Simulation summary

r²SCAN run on Al3 Ti2 (P4/m) finished: formation energy per atom = -0.46 eV/atom
r²SCAN+rVV10 run on Na1 Se8 Sn4 (P-3m1) finished: calculated density = 5.19 g/cm3, signed distance to the hull of all other phases (positive above) = 24 meV/atom, cohesive energy Ec = 3.36 eV/atom, DOS(EF) = 0.24 per eV per atom
r²SCAN run on BiMg2O2(PO4) (Cmcm), (221) surface finished: surface energy γ = 0.87 J m-2
r²SCAN+rVV10 run on In3 Ir1 Sc4 (P4/mmm) (remark: the magnetic order is undecided) finished: maximum on-site magnetic moment = 0.40 μ_B, magnetization = 0.07 T, absolute DOS spin polarization at EF = 25 %, energy advantage of parallel spin alignment over the best alternative arrangement = -1 meV per magnetic atom
r²SCAN run on SrZnO2 (Pnma) finished: electronic part of the relative permittivity (εel) = 3.88, lowest Γ-point optical vibrational wavenumber = 43 cm^-1, highest Γ-point phonon frequency including LO–TO splitting = 648 cm^-1
r²SCAN run on Co4 Fe3 Ge1 (Im-3m) finished: maximum on-site magnetic moment = 3.13 μ_B, magnetization = 1.97 T, absolute DOS spin polarization at EF = 15 %, energy advantage of parallel spin alignment over the best alternative arrangement = 194 meV per magnetic atom
r²SCAN run on Ti3V2Si3 (P63/mcm) finished: volume = 14.3 Å^3/atom
r²SCAN+rVV10 run on ordered CdTe0.8S0.2 (Imm2) finished: maximum directional lattice thermal conductivity at 300 K from the Boltzmann transport equation with r2SCAN = 3.23 W m-1 K-1
an optimally tuned hybrid (PBE-based, with a spin-orbit correction) run on Ag2 Ge1 Mg1 S4 (I-4) finished: computed Eg^dir − Eg (optimally tuned hybrid) = 0.00 eV
r²SCAN run on Ag5 Al2 (C2/c) finished: magnetization M = 0.00 μB per atom
r²SCAN+U run on Al6 B4 Cu2 O17 (Cm) finished: calculated density = 3.16 g/cm3, signed distance to the hull of all other phases (positive above) = 8 meV/atom
HSE06 with spin-orbit coupling where it matters, over all directions run on In4Se3S (R3m), carriers: electrons finished: conduction-band effective mass = 0.15 mₑ
r²SCAN run on Mg1 Pd5 Te1 (P4/mmm) finished: calculated density = 9.56 g/cm3, signed distance to the hull of all other phases (positive above) = -46 meV/atom, cohesive energy Ec = 3.96 eV/atom, DOS(EF) = 0.31 per eV per atom
r²SCAN run on Ir1 O8 Ru3 (Immm) finished: formation energy per atom = -1.14 eV/atom
r²SCAN+rVV10 run on Ge2SeS (P-1) finished: calculated density = 4.74 g/cm3, signed distance to the hull of all other phases (positive above) = 30 meV/atom, cohesive energy Ec = 3.72 eV/atom
r²SCAN run on C54 TiSi2 finished: line resistivity at 8 nm linewidth and 300 K (square cross-section, r2SCAN with any spin-orbit coupling correction) = 22.4 μΩ cm, electron Drude lifetime τD at T = 300 K from r2SCAN, with spin–orbit correction if any = 15.5 fs, ρph(77 K) from Ziman's formula (r2SCAN, with any SOC correction) = 0.73 μΩ cm, ωp (r2SCAN + SOC correction, if any) = 5.32 eV, phonon-limited TCR at 300 K = 0.424 % per K, r2SCAN electrical resistivity anisotropy ratio (max/min, including any SOC correction) = 1.13